Simulation summary

Crystal; Case; Theory; Remark; Initial-state O 1s core-level binding energy shift relative to the O average in the defect-free film [eV]; Initial-state ΔBE(O 1s) vs. the same atom without the defect [eV]
InGaZnO4 (amorphous); "O atom (bonded to 1 Ga and 3 Zn; 3.92 Å from the defect) at interstitial H (charge -1; as H on metal; nearest metals Zn at 1.7 Å, Zn at 1.8 Å, Ga at 3.0 Å, Ga at 3.0 Å and Zn at 3.2 Å)"; r²SCAN; "not checked against measurements; a learned potential made the glass; usually not the lowest form at this charge; without the cell's charged background, about 0.2 eV higher per unit of positive charge; with the core hole its sign may differ"; 0.52; -0.19